{"compound": "magnesium ditantalate", "space_group": "No. 65", "method": "RPBE", "remark": "doubtful", "hole mass (harmonic mean over directions) [m_e]": 0.923}
{"compound": "Al₆PAs₃Sb₂", "space_group": "No. 156", "system": "at 6 GPa", "method": "HSE06@PBE", "computed smallest direct gap [eV]": 1.231}
{"compound": "ordered InGa₀.₅Al₀.₅S₃", "space_group": "No. 187", "system": "at 2 GPa", "method": "GLLB-SC", "hole mass (harmonic mean over directions) [m_e]": 1.173}
{"compound": "Heusler LiPd2Ge", "space_group": "Fm-3m", "method": "AM05", "volume [Å³/atom]": 13.4}
{"compound": "cubic perovskite lead(II) zirconate", "method": "vdW-DF-cx", "computed smallest direct gap [eV]": 2.397}
{"compound": "MnCo", "space_group": "No. 166", "method": "GGA-PBE", "mean Fermi velocity [10⁵ m/s]": 3.249}
{"compound": "Pb₂MgTeO₆", "space_group": "No. 123", "system": "P4/mmm order with 67% unlike pairs", "method": "GGA-PBE", "energy relative to the Fm-3m order [meV/atom]": 111.4}
{"compound": "LuInGa2O6", "space_group": "P-3m1", "system": "on the lattice of ScInGa2O6", "method": "GGA-PBEsol", "remark": "doubtful", "mean distance from the Lu site to its 6 nearest neighbours [Å]": 2.170}